{"formula": "Co2NiAl3(11-20) slab", "sg": "P3m1, #156", "case": "film thickness 5.4 Å", "xc": "r2SCAN meta-GGA", "surface energy γ [J m-2]": 1.66}
{"formula": "AuSb4Te7", "sg": "P-3m1, #164", "case": "Sn-for-Sb substitution (site 2 of 2), substituted fraction x = 1/12", "xc": "optB88-vdW", "remark": "doubtful: it includes the strain energy of another functional's geometry", "substitution energy [eV]": -0.24}
{"formula": "ordered Hg0.2Zn0.8S0.8Se0.2(010) slab", "sg": "Imm2, #44", "case": "film thickness 7.8 Å", "xc": "PBEsol+D3(BJ)", "CBM depth below vacuum [eV]": 3.82}
{"formula": "TaWC2", "case": "(11-20) film, about 7 Å thick, with Ti for the outermost Ta", "xc": "HSE06 hybrid DFT", "net magnetization [μB per atom]": 0.08}
{"formula": "WRu2Zn", "sg": "Fm-3m", "case": "neutral Zn vacancy, 32-atom cell, from the pure elements", "xc": "MACE-MPA-0 (machine-learned potential)", "E_f [eV]": 1.73}
{"formula": "MnCrPt6", "sg": "P4/mmm", "xc": "r2SCAN meta-GGA", "D(E) averaged from about 0.4 eV below to about 0.4 eV above E_F [states/eV per atom]": 0.956, "spin polarisation in the vicinity of the Fermi level [%]": 39.91, "maximum spin magnetic moment on a single atom [μB]": 4.166, "μ_orb of the most magnetic element [μB]": 0.016, "mixing energy relative to MnPt3 and CrPt3 in the Pm-3m structure [meV per atom]": 6.587}
{"formula": "ScTiSnN", "sg": "P63mc, #186", "case": "neutral vacant Ti site, 32-atom cell, μ_i = μ_i(pure element)", "xc": "DFT (PBEsol)", "E_f [eV]": 2.74}
{"formula": "RuRh3", "sg": "P63/mmc", "case": "(0001) surface, 6.5 Å film", "xc": "GAM", "electron work function [eV]": 5.02}